Calculated properties

Compound	Symmetry	Functional	Remark	Softest optical mode frequency at q = 0 (negative if unstable) [cm^-1]
Cs2TiBr5I	I4mm	PBEsol	-	29.64
TiPt7	I4/mmm	MEAM (force field)	-	83.99
Hf6SnC	R-3	PBEsol	-	51.97
Pd8Si2P	C2/m	PBEsol	-	59.64
Y2ZrIr3	P63/mmc	PBEsol	-	53.66
Mn2FeCo	R3m	MEAM (force field)	-	76.58
Hf3Ti3GeSi2	P-62m	PBEsol	-	115.5
ScTaRuFe	F-43m	PET-OMat-S (machine-learned potential)	-	160.2
Mn4AlC2As	P-6m2	r²SCAN	doubtful	95.03
Ca5Zn4Ga	P4/mmm	PBEsol	-	53.03
Mo2Pd3	I4/mmm	PET-OMat-S (machine-learned potential)	-	84.89
ZrRuIn	Cmcm	PET-OMat-S (machine-learned potential)	-	100.3
Ti3Mo3Al2	R32	PBEsol	-	97.60
NbRu2RhAl2	P4mm	MACE-MPA-0 (machine-learned potential)	-	97.49
Sc5AuAl4	P4/mmm	PBEsol	-	59.71
MgCo4Sn6	I-42m	SevenNet-l3i5 (machine-learned potential)	-	46.41
Ge5Te6	C2/m	PBEsol	-	37.61
TlMnVCl6	P312	PBEsol	-	41.24
Cs2NiH4	I4/mmm	MACE-MPA-0 (machine-learned potential)	-	38.16
Ca2ScCu9	C2/m	MACE-MPA-0 (machine-learned potential)	-	72.60
VNi5	Cmmm	PET-OMat-S (machine-learned potential)	-	174.4
Pd2AsTe	P21/c	PBEsol	-	44.91
SrMg2F6	P-31m	PET-MAD-S 1.6+D3(BJ) (machine-learned potential)	-	111.3
ordered CaCu2Si0.5Ge0.5	P-3m1	PBEsol	-	57.83
Sr3In2As4	C2/m	SevenNet-l3i5 (machine-learned potential)	-	51.87
Ru2IrCo	P-6m2	SevenNet-l3i5 (machine-learned potential)	-	42.64
Co3PtNi2	P3m1	EAM (force field)	-	50.24
ScMnGe	I4/mmm	PBEsol	-	136.1
In2GaTe2Se	I4mm	PBEsol	-	32.77
Ta3WRu2	Imma	PET-OMAD-S (machine-learned potential)	-	103.5
Ni2Sn3	P63/mmc	PET-OMat-S (machine-learned potential)	-	57.49
FeNiTe	P-3m1	LDA	-	72.27